Calculated properties

According to HSE06, an Al atom (bonded to 5 O at 1.78 to 1.98 Å; 5.5 Å into the amorphous Al2O3 from the interface) in a stack of Al2O3 on the Ga-terminated (001) face of GaSb (remark: one small model of the interface) has an intrinsic-atomic-orbital (IAO) charge of Al (ground state) of 1.34 e.

At the optB88-vdW on rev-vdW-DF2 geometries level, an ordered monolayer of the alkene C10H20 (Si-H* + R-CH=CH2 → Si-CH2CH2R*, R = octyl) on hydrogen-terminated silicon (111) surface with a single hydrogen atom on every outermost silicon atom (molecular coverage 3.13 nm⁻², 2 per periodic cell) (remark: not checked against measurements) shows a reaction energy per molecule (from the uncoated surface and the gas, negative if favourable) of -2.17 eV.

At the LC-ωPBE level, a near-interface Al dangling bond back-bonded to three N for Si3N4 on polar Al0.25Ga0.75N faces (0.7 Å into the Al0.25Ga0.75N from interface 1, the metal face, (0001), of Al0.25Ga0.75N against Si3N4, total charge 0, reaction: Al• + H2 → Al-H + H) (remark: one path at one site in one model; the H2 is bound to the site; the released atom ends up bonded, not free; not checked against measurements) shows a forward barrier of 0.48 eV, a reverse barrier of 1.27 eV and a reaction energy (final less initial state) of -0.79 eV.

According to RPBE//rev-vdW-DF2, the reaction Ti(CH3)2Cp2(g) + 7/2 [AlCl3]2(g) + 17/2 H2(g) → Al3Ti(s) + 2 AlCp(g) + 2 Al(CH3)Cl2(g) + 17 HCl(g) (remark: this method missed its lab check, putting depositions too far uphill) has an electronic reaction energy of 20.15 eV, a reaction free energy with each gas at 1 bar (200 °C) of 13.81 eV, a reaction free energy with each gas at 1 bar (300 °C) of 12.54 eV and a reaction free energy with each gas at 1 bar (400 °C) of 11.29 eV.

At the r²SCAN+rVV10 level, Pt(MeCp)Me3 adsorbed on bare bixbyite Y2O3(111) (associative (non-dissociative) adsorption at 0.52 nm⁻²) (remark: partly dissociated, with a bond stretched by over 18%) shows a net Bader charge on the adsorbate of -0.21 e and a vacuum level shift on adsorption of -0.12 eV.

At the rev-vdW-DF2 level, gaseous Hf(C16H36N4P2)(Me)2 (C16H36N4P2 has SMILES CC(C)(C)[N-]P1N(C(C)(C)C)P([N-]C(C)(C)C)N1C(C)(C)C) (from the crystal with space group P212121, 4 formula units per primitive cell, an ordered model of a disordered crystal) shows a dipole moment of 1.43 D, a mean Hf-N bond length of 2.193 Å and a mean Hf-C bond length of 2.230 Å.

At the HSE06 level, O vacancy with added S near the amorphous Al2O3/amorphous InGaZnO4 interface (depth in a-InGaZnO4 = 0.2 Å, relative to interface 1) (remark: one site in one model; one charge is only metastable; the glass itself may hold the carrier; this method missed its lab check) shows a transition level above valence band of amorphous InGaZnO4 (+2/+1) of 2.77 eV.

According to r²SCAN+rVV10, antipolar orthorhombic (Pbca) ZrO2 with Y on 12.5% of the cation sites and Ta on 12.5% of the cation sites (stress-free, one quasi-random Zr24Y4Ta4O64 cell) (remark: not checked against measurements) has a shortest edge of the pseudocubic cell of 5.046 Å, a middle edge of the pseudocubic cell of 5.099 Å and a longest edge of the pseudocubic cell of 5.261 Å.